DFT results

Al2GaInSb4 (#6), -1.5% strain along [001], no Poisson relaxation
functional: PBE0@PBE
computed energy gap: 1.42 eV

HfCrN (Cmmm)
functional: PBEsol
computed energy gap: 0.00 eV